Formula; Symmetry; Functional; Transverse elastic wave velocity in the polycrystal [km s⁻¹]; Debye characteristic temperature from elastic data [K]
ordered LiZnSb0.75P0.25; P-43m, no. 215; PET-MAD-S 1.6 (machine-learned potential); 2.672; 325.6